DFT results

With PET-MAD-S 1.6 (machine-learned potential), we obtain for TaNbCN in P-6m2, No. 187 (superlattice with 4/4 periodicity) a formation energy from the elements of -0.86 eV atom⁻¹. With DFT-PBE, we obtain for K2PtSe2 in Immm, No. 71 a formation energy from the elements of -0.91 eV atom⁻¹. Calculations on ordered GeS0.5Se0.5 in Cm, No. 8 with DFT (LDA) (remark: doubtful: it includes the strain energy of another functional's geometry) yield a formation energy from the elements of -0.39 eV atom⁻¹. With DFT-PBEsol, we obtain for TeO3 in R-3c a formation energy from the elements of -0.88 eV atom⁻¹. When it is measured, the formation enthalpy is -348 kJ/mol (298 K). Calculations on K2SeBr3Cl3 in R3m (1 + 1 superlattice) with DFT-r2SCAN yield a formation energy from the elements of -1.20 eV atom⁻¹. Calculations on KSnP in P63mc, No. 186 with DFT-r2SCAN yield a formation energy from the elements of -0.45 eV atom⁻¹. Calculations on SrPtAs in P63/mmc, No. 194 with PET-OMAD-S (machine-learned potential) yield a formation energy from the elements of -0.98 eV atom⁻¹. Calculations on Au2Bi2PNCl2 in R3m, No. 160 (superlattice with 1/1 periodicity) with vdW-DF-cx (remark: doubtful: it includes the strain energy of another functional's geometry) yield a formation energy from the elements of 0.20 eV atom⁻¹.